* TiMoS$_{4}$ in Pm: GFN1-xTB (tight binding) softest optical mode frequency at q = 0 (negative if unstable) 117.4 cm-1
* ordered CaCl$_{0.4}$Br$_{1.6}$ in P4/n: PET-MAD-S 1.6 (machine-learned potential) softest optical mode frequency at q = 0 (negative if unstable) 33.87 cm-1